Computed values

[r2SCAN + spin-orbit coupling] TiPtSi (Pnma), positive charge carriers (holes) (remark: The undoped crystal's own electrons and holes change the coefficient by 10 μV/K or more up to 10²¹ per cm³ at 300 K, up to 10²¹ at 600 K and up to 10²¹ at 900 K, and the second set's often at heavier doping and lower temperature too. Those values hang on the overlap, and on giving electrons and holes the same relaxation time. HSE06 gives these bands no gap): peak thermoelectric power factor per relaxation time at 300 K = 10 ×10¹⁰ W/(m K² s), peak thermoelectric power factor per relaxation time at 600 K = 11 ×10¹⁰ W/(m K² s), peak thermoelectric power factor per relaxation time at 900 K = 5.7 ×10¹⁰ W/(m K² s)
[HSE06 + spin-orbit coupling] CuAlTeS (Cc), holes: peak thermoelectric power factor per relaxation time at 300 K = 15 ×10¹⁰ W/(m K² s), peak thermoelectric power factor per relaxation time at 600 K = 35 ×10¹⁰ W/(m K² s), peak thermoelectric power factor per relaxation time at 900 K = 50 ×10¹⁰ W/(m K² s)
[r2SCAN + spin-orbit coupling] ordered Cd0.5Zn0.5Te (R3m), positive charge carriers (holes): peak thermoelectric power factor per relaxation time at 300 K = 5.2 ×10¹⁰ W/(m K² s), peak thermoelectric power factor per relaxation time at 600 K = 16 ×10¹⁰ W/(m K² s), peak thermoelectric power factor per relaxation time at 900 K = 29 ×10¹⁰ W/(m K² s)
[HSE06 + spin-orbit coupling] MgBeTe2 (Pmn2_1), positive charge carriers (holes): peak thermoelectric power factor per relaxation time at 300 K = 4.9 ×10¹⁰ W/(m K² s), peak thermoelectric power factor per relaxation time at 600 K = 15 ×10¹⁰ W/(m K² s), peak thermoelectric power factor per relaxation time at 900 K = 27 ×10¹⁰ W/(m K² s)
[HSE06 + spin-orbit coupling] TlAlO2 (Fd-3m), n-type conduction: peak thermoelectric power factor per relaxation time at 300 K = 31 ×10¹⁰ W/(m K² s), peak thermoelectric power factor per relaxation time at 600 K = 60 ×10¹⁰ W/(m K² s), peak thermoelectric power factor per relaxation time at 900 K = 78 ×10¹⁰ W/(m K² s)
[HSE06 + spin-orbit coupling] AuGa5Te8 (C2), n-type conduction: peak thermoelectric power factor per relaxation time at 300 K = 3.1 ×10¹⁰ W/(m K² s), peak thermoelectric power factor per relaxation time at 600 K = 10 ×10¹⁰ W/(m K² s), peak thermoelectric power factor per relaxation time at 900 K = 19 ×10¹⁰ W/(m K² s)
[HSE06 + spin-orbit coupling] AgInSeS (I2_12_12_1), positive charge carriers (holes): peak thermoelectric power factor per relaxation time at 300 K = 8.7 ×10¹⁰ W/(m K² s), peak thermoelectric power factor per relaxation time at 600 K = 29 ×10¹⁰ W/(m K² s), peak thermoelectric power factor per relaxation time at 900 K = 47 ×10¹⁰ W/(m K² s)
[r2SCAN + spin-orbit coupling] GaAlO3 (R32), holes: peak thermoelectric power factor per relaxation time at 300 K = 25 ×10¹⁰ W/(m K² s), peak thermoelectric power factor per relaxation time at 600 K = 49 ×10¹⁰ W/(m K² s), peak thermoelectric power factor per relaxation time at 900 K = 57 ×10¹⁰ W/(m K² s)
[r2SCAN + spin-orbit coupling] CaBi2O4 (C2/m), positive charge carriers (holes): peak thermoelectric power factor per relaxation time at 300 K = 15 ×10¹⁰ W/(m K² s), peak thermoelectric power factor per relaxation time at 600 K = 32 ×10¹⁰ W/(m K² s), peak thermoelectric power factor per relaxation time at 900 K = 40 ×10¹⁰ W/(m K² s)
[r2SCAN + spin-orbit coupling] CuRhS2 (R-3m), n-type conduction (remark: The undoped crystal's own electrons and holes change the coefficient by 10 μV/K or more up to 10¹⁹ per cm³ at 900 K, and the second set's often at heavier doping and lower temperature too. Those values hang on the gap, and on giving electrons and holes the same relaxation time. r2SCAN usually makes a gap too narrow. HSE06 gives these bands a gap of 1.65 eV): peak thermoelectric power factor per relaxation time at 300 K = 16 ×10¹⁰ W/(m K² s), peak thermoelectric power factor per relaxation time at 600 K = 47 ×10¹⁰ W/(m K² s), peak thermoelectric power factor per relaxation time at 900 K = 96 ×10¹⁰ W/(m K² s)
[HSE06 + spin-orbit coupling] Ag2CdSiS4 (Pmn21), electrons: peak thermoelectric power factor per relaxation time at 300 K = 1.9 ×10¹⁰ W/(m K² s), peak thermoelectric power factor per relaxation time at 600 K = 5.3 ×10¹⁰ W/(m K² s), peak thermoelectric power factor per relaxation time at 900 K = 9.4 ×10¹⁰ W/(m K² s)
[HSE06 + spin-orbit coupling] Mg5CdS6 (C2/m), positive charge carriers (holes): maximum power factor per unit relaxation time (PF/τ) for Seebeck magnitudes ≥ 100 μV/K at 300 K = 25 ×10¹⁰ W/(m K² s)